r2SCAN ΔSCF on r2SCAN+rVV10 geometries predicts that a surface Hf atom (bonded to 5 O and N, and to O of the adsorbate; 1.2 Å below the adsorbate-free surface's top heavy atom) beside intact adsorbed EtOH on aminated monoclinic HfO2(001) (bridging NH2: 3.8 nm⁻², bridging OH: 3.8 nm⁻²) (adsorbed at a surface density of 0.95 × 10¹⁴ per cm²) (remark: its lab check passed, but had no case like this; the surface is metastable, as it has a lower form; its calibration, in a metal, may not carry over; less sure for a transition metal in a compound) has a core-level Hf 4f7/2 binding energy (from the vacuum level of the adsorbate-free surface, calibrated to one measured line) of 20.65 eV.